DFT results

Within SevenNet-0+D3(BJ) (machine-learned potential), SrYF5 (P4/mmm) is found to have a heat of formation of -4.03 eV per atom.